{"compound": "Ga2Al2NP3", "space_group": "P3m1", "system": "+3% uniaxial strain along [0001]", "method": "HSE06", "lattice parameter a [Å]": 3.651, "unit-cell parameter c [Å]": 12.50, "density [g/cc]": 3.457, "mean NN distance [Å]": 2.207, "minimum distance from P to its nearest neighbors [Å]": 2.303, "maximum distance from P to its first-shell neighbors [Å]": 2.415}
{"compound": "Ti8CdCu3", "space_group": "C2/m", "system": "+2.4% uniaxial strain along [001]", "method": "r²SCAN", "lattice parameter a [Å]": 8.288, "b lattice parameter [Å]": 8.253, "unit-cell parameter c [Å]": 6.021, "density [g/cc]": 5.901, "mean NN distance [Å]": 2.751, "minimum distance from Ti to its nearest neighbors [Å]": 2.729}
{"compound": "W2MoSe4Te2", "space_group": "P-6m2", "method": "r2SCAN+rVV10", "lattice parameter a [Å]": 3.377, "unit-cell parameter c [Å]": 20.95, "density [g/cc]": 8.306, "mean NN distance [Å]": 2.598}
{"compound": "FePd4Ni4", "space_group": "I4/mmm", "system": "-3% biaxial strain in the (110) plane", "method": "r²SCAN", "lattice parameter a [Å]": 8.014, "unit-cell parameter c [Å]": 3.524, "density [g/cc]": 10.54, "mean NN distance [Å]": 2.496, "minimum distance from Ni to its nearest neighbors [Å]": 2.436, "maximum distance from Ni to its first-shell neighbors [Å]": 2.771}
{"compound": "HfFe2Al", "space_group": "Fm-3m", "method": "PBEsol", "lattice parameter a [Å]": 5.944, "density [g/cc]": 10.03, "mean NN distance [Å]": 2.574}
{"compound": "Mg2Ni", "space_group": "Fm-3m", "method": "r²SCAN", "lattice parameter a [Å]": 6.085, "density [g/cc]": 3.163, "mean NN distance [Å]": 2.635, "lab value": "Mg2Ni (hexagonal, P6222): density 3.43 g/cm³ (calculated from unit cell)"}
{"compound": "AgSn2Sb", "space_group": "R-3m", "system": "-0.5% biaxial strain in the (0001) plane", "method": "r²SCAN", "lattice parameter a [Å]": 4.217, "unit-cell parameter c [Å]": 20.40, "density [g/cc]": 7.405, "mean NN distance [Å]": 2.933, "minimum distance from Ag to its nearest neighbors [Å]": 2.894, "maximum distance from Ag to its first-shell neighbors [Å]": 2.894}
{"compound": "Ga3Al2P2Sb3", "space_group": "I-4m2", "method": "r²SCAN", "lattice parameter a [Å]": 4.155, "unit-cell parameter c [Å]": 29.37, "density [g/cc]": 4.523, "mean NN distance [Å]": 2.508}
{"compound": "Cs3Ag2I", "space_group": "P4/mmm", "method": "HSE06", "lattice parameter a [Å]": 4.605, "unit-cell parameter c [Å]": 13.86, "density [g/cc]": 4.188, "mean NN distance [Å]": 3.973, "minimum distance from Ag to its nearest neighbors [Å]": 3.959, "maximum distance from Ag to its first-shell neighbors [Å]": 4.679}
{"compound": "C6H7N3OS", "space_group": "P21/c", "system": "at 2 GPa", "method": "HSE06+D3", "lattice parameter a [Å]": 10.76, "b lattice parameter [Å]": 5.341, "unit-cell parameter c [Å]": 11.78, "density [g/cc]": 1.672, "mean NN distance [Å]": 1.144, "minimum distance from O to its nearest neighbors [Å]": 1.251}
{"compound": "rubidium ferrate", "space_group": "Cmcm", "system": "no spin", "method": "PBEsol", "lattice parameter a [Å]": 6.173, "b lattice parameter [Å]": 10.49, "unit-cell parameter c [Å]": 8.380, "density [g/cc]": 3.558, "mean NN distance [Å]": 1.993}
{"compound": "V9Ir", "space_group": "C2/m", "method": "PBEsol", "lattice parameter a [Å]": 12.51, "b lattice parameter [Å]": 4.208, "unit-cell parameter c [Å]": 5.124, "density [g/cc]": 8.340, "mean NN distance [Å]": 2.519, "β angle of the conventional unit cell [deg]": 106.2}